Computed values

Within r²SCAN, Ti2TcSi6 (C222) is found to have a density of 4.96 g/cm³, a signed distance to the hull of all other phases (positive above) of 27 meV per atom, an atomization energy per atom of 5.36 eV atom⁻¹ and a N(E<sub>F</sub>) of 0.34 per eV per atom.
Li<sub>3</sub>In (Fm-3m) was studied in r2SCAN+rVV10, where its density equals 3.10 g/cm³, its signed distance to the hull of all other phases (positive above) equals 9 meV per atom, its atomization energy per atom equals 2.15 eV atom⁻¹ and its N(E<sub>F</sub>) equals 0.37 per eV per atom.
Within r²SCAN, HfSi2O6 (C2/c) is found to have a density of 4.66 g/cm³, a signed distance to the hull of all other phases (positive above) of 78 meV per atom and an atomization energy per atom of 6.87 eV atom⁻¹.
Sr2MnTiO6 (Fm-3m) was studied in r2SCAN+U, where its density equals 5.44 g/cm³.
Cs<sub>4</sub>OsO<sub>4</sub> (C2/m) was studied in r²SCAN, where its density equals 5.82 g/cm³, its signed distance to the hull of all other phases (positive above) equals -48 meV per atom and its atomization energy per atom equals 3.88 eV atom⁻¹.
Within r²SCAN, FeNi5 (C2/m) is found to have a density of 9.03 g/cm³, a signed distance to the hull of all other phases (positive above) of 41 meV per atom, an atomization energy per atom of 4.68 eV atom⁻¹ and a N(E<sub>F</sub>) of 0.87 per eV per atom.
Within r²SCAN, Mn<sub>2</sub>CoB<sub>2</sub> (P4/mbm) is found to have a density of 6.97 g/cm³, a signed distance to the hull of all other phases (positive above) of 9 meV per atom, an atomization energy per atom of 5.12 eV atom⁻¹ and a N(E<sub>F</sub>) of 0.34 per eV per atom.
Y<sub>3</sub>U<sub>2</sub>O<sub>10</sub> (C2/m) was studied in r²SCAN, where its density equals 7.95 g/cm³, its signed distance to the hull of all other phases (positive above) equals 2 meV per atom and its atomization energy per atom equals 7.20 eV atom⁻¹.